First-principles data

α-cristobalite SiO2(101) at a single-silanol coverage of 4.9 groups/nm², etch step (*O)2Si(OH)2 + H2O(g) → (*O)Si(OH)3 + *OH (H2O breaking the Si-O back bond, with a neighbouring group of the surface as the proton's relay; once the site has reacted with 1 H2O), 1.63 nm² surface cell / rev-vdW-DF2//r2SCAN+rVV10 (remark: not checked against measurements) / E_ads of the reactant (negative if bound) -0.66 eV / reaction energy from separated reactants to product -0.10 eV / ΔE_rxn (separated reactants → product, best site found) -0.31 eV